{"compound": "ScSi(010) slab with one B atom substituted at the Si site 2.1 Å below its Sc-terminated surface", "system": "axes c < a < b", "method": "BEEF-vdW on rescaled rev-vdW-DF2 geometries", "remark": "the same calculation in rev-vdW-DF2 missed its lab check on pure metals; run without spin, though it may be magnetic", "ΔE_sub (B from BH3(g) − 3/2 H2(g), Si to Si(s)) [eV]": 0.04}
{"compound": "germanium incorporated at one Si lattice site 0.4 Å beneath the NbSi2(10-12) surface (Si-terminated)", "method": "RPBE on rescaled rev-vdW-DF2 geometries", "remark": "the same calculation in rev-vdW-DF2 missed its lab check on pure metals", "substitutional formation energy E_form (Ge supplied by solid germanium, Si removed to solid silicon) [eV]": -0.16, "seg. energy (ref. like site at depth 4.1 Å, negative favors this site) [eV]": -0.62}
{"compound": "carbon incorporated at one Al lattice site 2.8 Å beneath the RuAl(100) surface (Al-terminated)", "system": "C relaxes off the site", "method": "RPBE on rescaled rev-vdW-DF2 geometries", "remark": "the same calculation in rev-vdW-DF2 missed its lab check on pure metals", "substitutional incorporation energy (C supplied by gaseous CH4 minus 2 H2, displaced Al going to crystalline Al) [eV]": 4.90, "seg. energy (ref. like site at depth 5.8 Å, negative favors this site) [eV]": -0.21}
{"compound": "Zn_Cu in Cu(110) (site depth 1.2 Å)", "method": "rev-vdW-DF2", "remark": "this method missed its lab check on pure metals", "substitutional formation energy E_form (Zn supplied by solid zinc, Cu removed to solid copper) [eV]": -0.30, "seg. energy (ref. like site at depth 3.7 Å, negative favors this site) [eV]": -0.09}
{"compound": "In in place of one Si atom 4.6 Å below the Si-terminated NiSi2(111) surface", "method": "rev-vdW-DF2", "remark": "this method missed its lab check on pure metals", "ΔE_sub (In from InH3(g) − 3/2 H2(g), Si to Si(s)) [eV]": -1.24}
{"compound": "As in place of one Si atom in the top plane of the Si-terminated TaSi2(10-12) surface", "method": "RPBE on rescaled rev-vdW-DF2 geometries", "remark": "the same calculation in rev-vdW-DF2 missed its lab check on pure metals", "ΔE_sub (As from AsH3(g) − 3/2 H2(g), Si to Si(s)) [eV]": -1.08, "seg. energy (ref. like site at depth 4.2 Å, negative favors this site) [eV]": -1.28}
{"compound": "Br_Nb in Nb(110) (site depth 4.6 Å)", "method": "BEEF-vdW on rescaled rev-vdW-DF2 geometries", "remark": "the same calculation in rev-vdW-DF2 missed its lab check on pure metals", "substitution energy of Br for Nb (Br referenced to gas-phase HBr minus ½ H2, Nb to solid Nb) [eV]": 1.86}
{"compound": "ZrSi2(021) slab with one Br atom substituted at the Zr site 4.6 Å below its Si-terminated surface", "system": "axes c < a < b, Br relaxes off the site", "method": "BEEF-vdW on rescaled rev-vdW-DF2 geometries", "remark": "the same calculation in rev-vdW-DF2 missed its lab check on pure metals; a host atom moved far off its site", "substitution energy of Br for Zr (Br referenced to gas-phase HBr minus ½ H2, Zr to solid Zr) [eV]": 5.65}